First-principles data

BiFeTe [No. 14] by r2SCAN => ΔH_f 0.15 eV/atom
Sn6AuNi [No. 148] by r2SCAN-L => calculated electronic band gap 0.00 eV
rock-salt SnTe, uniaxial [001] strain of -2.4% by r2SCAN => mass density 6.463 g/cm^3, mean nearest-neighbour distance 3.111 Å, d_min(Te–first shell) 3.111 Å, maximum first-shell Te–neighbour separation r_max 3.189 Å, mean transverse normal strain 0.044 %; vs experimental value: unstrained SnTe (Fm-3m): density = 6.48 g/cm³
Y2In4O9 [Cm], -1% biaxial strain in the (001) plane by r2SCAN => V/N 12.7 Å³/atom
MnCrF6 [No. 148], same cell size and shape as CrNiF6 by r2SCAN => DOS within ~0.2 eV of E_F 0.520 states/eV per atom, near-E_F spin polarization 100 %, maximum local spin moment 3.476 Bohr magnetons
PbAgLu [No. 186] by LDA (remark: doubtful: it includes the strain energy of another functional's geometry) => ΔH_f -0.36 eV/atom
MnN2Se2 [C2/m], spins up-up-down by PBEsol+SOC (remark: doubtful) => energy relative to the ferromagnetically initialized state 0.930 meV per Mn atom
ScZn2LiO4 [No. 40] by HSE06 => energy difference ΔE with respect to the I-42m ordered configuration 18.58 meV/atom
Mg3S2Te [Immm] by B3PW91 => calculated electronic band gap 2.07 eV
ZrMnGe [I4/mmm], +2.25% uniaxial strain along [001] by LDA => net magnetic moment μ 0.49 μB per atom
α-O [C2/m], started as C2/m by LDA => V/N 15.1 Å³/atom
Al8PtCoMo2 [No. 146] by LDA => DOS within ~0.4 eV of E_F 0.405 states/eV per atom